Calculated properties

1. elemental silver (Fm-3m, #225), Ir_Ag at the 1/2⟨110⟩ edge dislocation, b = 1/2⟨110⟩, ξ ∥ ⟨112⟩, (111) glide plane, defect repeated periodically every 9.9 Å along the line: PBEsol bulk value of the shortest Ir bond length 2.83 Å, Löwdin charge of Ir in the bulk -0.42 e
2. oxidation by aqueous H2O2 of the Si–Si bond in silicon modeled as a Si(SiH3)F2–SiH3 cluster, concerted (one-step) oxidation with 1 M etchant and no further explicit water molecules: DLPNO-CCSD(T)/CBS//B3LYP-D4 plus ωB97M-V/SMD solvation (remark: this method missed its lab check; a closed shell was kept, though an open one is lower) maximum Gibbs energy rise from the reactants or any minimum to a later transition state at 25 °C 115.6 kJ mol⁻¹, log10 of the pseudo-first-order Eyring rate constant per bond in s⁻¹ at 25 °C and 1 mol/L etchant -7.5
3. inverse spinel zinc orthostannate (P4_122, #91), point defect B_Sn: HSE06 (remark: a charge may not be stable; the host's gap may be too narrow; not checked against measurements) (+/0) CTL above the VBM 1.20 eV, (+/0) CTL below the CBM 2.11 eV, (0/−) CTL above the VBM 1.24 eV, (0/−) CTL below the CBM 2.07 eV
4. amorphous 4:1:1 indium-gallium-zinc oxide, O atom (bonded to 1 In, 1 Ga and 1 Zn; 3.70 Å from the defect) at an O vacancy (charge 0; the missing O was bonded to 2 In, 1 Ga and 1 Zn; nearest metals Zn at 1.7 Å, Ga at 1.7 Å, In at 2.4 Å, In at 2.4 Å and Ga at 3.3 Å): HSE06 on r2SCAN geometries (remark: such values missed their lab check; a learned potential made the glass) C_Q (e²qQ/h) of ¹⁷O 5.59 MHz
5. amorphous Ga-Zn mixed oxide with a molar Ga-to-Zn ratio of 5:1, Zn atom (bonded to 4 O; 3.72 Å from the defect) at an O vacancy holding two H (charge +2; as one H on metal and a hydroxyl; the missing O was bonded to 3 Ga; nearest metals Ga at 1.8 Å, Ga at 2.0 Å, Ga at 2.2 Å, Ga at 3.1 Å and Zn at 3.6 Å): r2SCAN (remark: such values missed their lab check; a learned potential made the glass) ⁶⁷Zn quadrupolar coupling constant C_Q 34.5 MHz, asymmetry η_Q of the quadrupole coupling tensor 0.26
6. CH3 on dmap-precovered (2.2 nm⁻²) Al-terminated θ-CuAl2(001), 1.83 nm² cell, dmap: 1-dimethylamino-2-propoxide: rev-vdW-DF2 (remark: this method missed its lab check on clean surfaces; the surface itself rearranges) ΔE_ads (negative for stable adsorption) -2.18 eV
7. amorphous 3:2:1 indium-gallium-zinc oxide, In atom (with a share of the trapped electrons; neighbours O at 2.13, 2.13 and 2.18 Å; nearest metal Zn at 3.04 Å; 1.7 Å from the defect) at an O vacancy (charge 0; the missing O was bonded to 2 In, 1 Ga and 1 Zn; nearest metals In at 1.7 Å, Ga at 1.8 Å, Zn at 2.2 Å, In at 2.4 Å and In at 3.4 Å): r2SCAN (remark: such values missed their lab check, which had only other elements; a learned potential made the glass) indium-115 quadrupolar coupling C_Q 386 MHz, asymmetry η_Q of the quadrupole coupling tensor 0.14
8. N2H4* → 2 NH2* on F-precovered Ir(211) (12.8 F/nm²), cell cross-section 1.09 nm^2: RPBE//rev-vdW-DF2 (remark: not checked against measurements; the layer rearranges into a higher form than its reference, and a lower one may exist) reaction energy relative to isolated adsorbed species, without coadsorbate interactions 0.34 eV
9. monoclinic Hf0.5Zr0.5O2 of space group P21/c doped with Y at a 12.5% cation-site fraction and F at a 6.25% anion-site fraction, stress-free, Hf14Zr14Y4O60F4 SQS supercell, one configuration: LDA (remark: not checked against measurements) ΔE vs. Pca2_1 -35.0 meV per formula unit
10. an intermediate of the gas-phase ligand exchange ScBr3 + BCl3 → ScBr2Cl + BBrCl2, singlet, with both the old and the new bonds: ωB97X-D3(BJ) d(Sc–Br) for the bond broken by the reaction 2.62 Å, Mayer bond order of the Sc–Br bond broken in the reaction 0.57, d(B–Cl) for the bond broken by the reaction 1.87 Å, Mayer bond order of the B–Cl bond broken in the reaction 0.97, Sc–Cl distance (bond formed in the reaction) 2.63 Å, Mayer bond index of the Sc-Cl bond that the reaction creates 0.42
11. 2-atom Mg cluster on the bare (001) surface of tetragonal, β-Mo2N-type W2N, lowest-energy non-flat-lying structure: PBEsol (remark: the heaped form may be barely stable, or a saddle; the surface is metastable, as it has a lower form) smallest Mg-Mg separation within the cluster 3.08 Å, nearest-neighbor distance to a surface N atom 2.14 Å, cluster charge by Bader (QTAIM) partitioning 1.02 e, total Hirshfeld spin moment of the cluster 0.0 Bohr magnetons, adhesion energy relative to the free cluster frozen in its supported geometry (positive = bound) 2.19 eV
12. monoclinic hafnia (P2_1/c, #14), (S_O–Cu_i) defect complex, charge state 0, total spin 1/2, O site with CN = 3 (avg. O–Hf 2.08 Å), point group ≈ C1: r2SCAN on HSE06 geometries (remark: this charge is never the stable one) sum of Cu atomic spin populations 0.28 electrons, sum of Hf atomic spin populations 0.35 electrons, sum of O atomic spin populations 0.37 electrons, sum of S atomic spin populations 0.01 electrons
13. interstitial O near the interface of SiO2 on the polar faces of 4H-SiC, 4.9 Å into the 4H-SiC from interface 2, the C face, (000-1), of 4H-SiC against SiO2, bonded to 1 C + 2 Si at charge +2, bonded to 3 Si at charge -2: HSE06 (remark: one site in one model) M_tot (spin) for charge state +1 1 Bohr magnetons, distance from the O atom to its nearest bonded neighbor, C, in the +1 charge state 1.378 Å, intrinsic atomic orbital (IAO) partial charge of O in charge state +1 -0.55 e, Hirshfeld spin on the main spin-bearing atom, C, q = +1 0.53 Bohr magnetons
14. amorphous 2:1:1 indium-gallium-zinc oxide, In atom (bonded to 5 O; to 6 O without the defect; 3.84 Å from the defect) at an O vacancy with one H 2.1 Å away (charge -1; as H on metal; the missing O was bonded to 2 In and 1 Ga; the metals nearest to the vacant site are Ga at 1.5 Å, In at 1.7 Å, In at 2.3 Å, Ga at 3.8 Å and In at 3.9 Å): HSE06 on r2SCAN geometries (remark: such values missed their lab check, which had only other elements; a learned potential made the glass; metals trap two of the electrons, and in HSE06 such forms are almost never as stable as charge +1) indium-115 quadrupolar coupling C_Q 285 MHz
15. gas-phase dissociation Pt(CO)2(NMe3) → Pt(CO)2 + NMe3: r2SCAN-D4//ωB97X-D3(BJ) (remark: not checked against measurements) energy required to break the bond at T = 0 K 0.77 eV
16. C-type yttria, (Si_Y–V_O) defect complex, charge 0, spin 1/2, on the Y site with 6 O at a mean 2.28 Å, about C1 symmetry, nucleus: Y with 5 O at 2.17 to 2.33 Å, 3.95 Å from the atom with the most spin: DD-PBE0 on HSE06 geometries (remark: this charge is never the stable one; the isotropic part lacks core polarization) isotropic part of the ⁸⁹Y hyperfine tensor -19.5 MHz, ⁸⁹Y dipolar hyperfine coupling constant T (A∥ = A_iso + 2T) -2.17 MHz